First-principles data

crystal & space group & functional & mean Bader charge (Y) [e] & mean Bader charge (Ru) [e] & mean Bader charge (Bi) [e] \\
\hline
Y7Ru2Bi2 & Imm2 & r2SCAN meta-GGA & 1.38 & -2.94 & -1.91 \\